{"compound": "orthorhombic CuSiO3", "space_group": "Pnma", "method": "r2SCAN meta-GGA", "heat of formation [eV per atom]": -2.01}